First-principles data

Within DFT (PBE), cesium molybdenum zinc fluoride (Cs₂MoZnF₆) (Fm3̄m) (remark: doubtful) is found to have a largest on-site spin moment of 1.085 μB.